{"compound": "adsorbed NH₃ on bare Cu(110)", "system": "associative (non-dissociative) adsorption at 0.93 nm⁻²", "method": "rev-vdW-DF2", "shortest interfacial N-Cu bond, adsorbate N to substrate Cu [angstrom]": 2.05}